B1 Na3 O3 (P6_3/m, no. 176)
functional: G₀W₀@r2SCAN
calculated G0W0+SOC direct band gap: 6.07 eV
calculated energy difference between the lowest direct and fundamental quasiparticle gaps (G₀W₀ including spin–orbit coupling): 0.00 eV

B8 Hf3 O24 Si1 Sr4 (R-3, no. 148)
functional: r2SCAN+rVV10
shear modulus G: 53 GPa
modulus of elasticity in tension: 139 GPa